First-principles data

| Formula | Space group | Case | Method | Remark | Substitutional energy [eV] |
|---|---|---|---|---|---|
| KCuBi2S4 | P21 | Ca substituting for K, 1 in 4 | GAM | doubtful: it includes the strain energy of another functional's geometry | 0.1 |
| SnAu2BaS4 | I222 | chlorine dopant on a sulfur site (Cl_{S}), 1 of 16 replaced | TM | doubtful: it includes the strain energy of another functional's geometry | 0.4 |
| zircon-type ZrSiO4 | - | silver dopant on a silicon site (Ag_{Si}), 1 of 6 replaced | MACE-MPA-0 (machine-learned potential) | - | 11.7 |
| SrH4O2Cl2 | C2/c | sulfur dopant on a chlorine site (S_{Cl}), 1 of 8 replaced | PET-OMat-S+D3(BJ) (machine-learned potential) | - | 3.2 |
| Pd9NbHf2 | P4/mmm | molybdenum dopant on a hafnium site (Mo_{Hf}), 1 of 4 replaced | DFT-PBEsol | - | 3.5 |
| BrF2KPb | C2/c, #15 | rubidium incorporated on the potassium sublattice, 1/6 substitution | DFT-r2SCAN | - | 0.1 |
| Pb8SSe6Te | Cmmm | phosphorus dopant on a selenium site (P_{Se}) (site 2 of 2), 1 of 12 replaced | DFT-r2SCAN | - | 2.0 |
| RuIrCo | I4mm | Au substituting for Ru, 1 in 9 | PET-OMat-S (machine-learned potential) | - | 0.8 |
| tetragonal calcium dichloride | - | sodium dopant on a calcium site (Na_{Ca}), 1 of 8 replaced | SevenNet-0 (machine-learned potential) | - | 3.0 |
| CuAuZr | P-6m2 | cadmium dopant on a copper site (Cd_{Cu}), 1 of 12 replaced | DFT-HSE06 | doubtful: it includes the strain energy of another functional's geometry | 0.0 |
| lead tetraborate | Pmn2_1 | indium dopant on a lead site (In_{Pb}), 1 of 4 replaced | PET-OMat-S (machine-learned potential) | - | 1.2 |
| B8 aluminum monophosphide | - | tin dopant on a phosphorus site (Sn_{P}), 1 of 18 replaced | DFT-HSE06 | doubtful: it includes the strain energy of another functional's geometry | 2.4 |
| rock-salt plutonium monosulphide | - | selenium dopant on a sulfur site (Se_{S}), 1 of 16 replaced | PET-OMat-S (machine-learned potential) | - | 0.6 |
| TlNaRb2F6 | Fm-3m | indium dopant on a thallium site (In_{Tl}), 1 of 4 replaced | DFT-r2SCAN | doubtful | -3.4 |
| PtTa8 | Fmmm | zirconium dopant on a tantalum site (Zr_{Ta}) (next to 8 Ta), 1 of 32 replaced | DFT-r2SCAN | - | 0.6 |
| tetradymite-type Bi2Se2Te | - | sodium dopant on a bismuth site (Na_{Bi}), 1 of 14 replaced | DFT (LDA) | doubtful: it includes the strain energy of another functional's geometry | 0.1 |
| SnSi7C8 | C2 | N substituting for C (site 1 of 4), 1 in 24 | DFT-r2SCAN | - | -0.1 |
| rock-salt magnesium monoxide | - | gallium dopant on a magnesium site (Ga_{Mg}), 1 of 16 replaced | DFT-HSE06 | - | 5.1 |
| Ga3Al4N7 | C2/m | Ge substituting for Al (site 2 of 2), 1 in 16 | DFT-r2SCAN | - | 5.4 |
| Sn4AgPt2 | R-3m | aluminum dopant on a tin site (Al_{Sn}) (4-fold site), 1 of 16 replaced | SevenNet-l3i5 (machine-learned potential) | - | -0.6 |
| Sn2RhIrMg4 | P-6m2 | cobalt dopant on a rhodium site (Co_{Rh}), 1 of 4 replaced | DFT-r2SCAN | - | 1.7 |
| MgPb4Se5 | C2/m | Ga substituting for Pb (site 1 of 2), 1 in 12 | PET-OMat-S (machine-learned potential) | - | 0.7 |
| AuYSi | P6_3mc | zirconium dopant on an yttrium site (Zr_{Y}), 1 of 8 replaced | DFT-HSE06 | - | 1.2 |
| chromium tetraboride | Immm | nitrogen dopant on a boron site (N_{B}), 1 of 24 replaced | DFT (LDA) | doubtful: it includes the strain energy of another functional's geometry | 1.7 |
| Co4Si5 | P2_1/m | ruthenium dopant on a cobalt site (Ru_{Co}) (site 1 of 4), 1 of 16 replaced | DFT-PBEsol | - | 0.5 |
| CuAu-type IrNb | - | molybdenum dopant on an iridium site (Mo_{Ir}), 1 of 16 replaced | DFT-PBEsol | doubtful | 1.9 |
| CoTiSi | P-62m | silver dopant on a titanium site (Ag_{Ti}), 1 of 9 replaced | DFT-r2SCAN | - | 2.9 |
| RuLaGe3 | I4mm | arsenic dopant on a germanium site (As_{Ge}) (5-fold site), 1 of 15 replaced | rev-vdW-DF2 | doubtful: it includes the strain energy of another functional's geometry | -0.4 |
| InAsS4 | I-4 | P substituting for As, 1 in 5 | DFT-r2SCAN | - | -1.1 |
| AgAuHf | P4/nmm | gallium dopant on a gold site (Ga_{Au}), 1 of 8 replaced | PET-OMat-S (machine-learned potential) | - | 0.6 |
| In5Rh | Pmma | thallium dopant on an indium site (Tl_{In}) (site 2 of 4), 1 of 20 replaced | vdW-DF-cx | doubtful: it includes the strain energy of another functional's geometry | 0.1 |
| In2Zn | Fm-3m | cadmium dopant on an indium site (Cd_{In}), 1 of 16 replaced | DFT-HSE06 | - | 0.0 |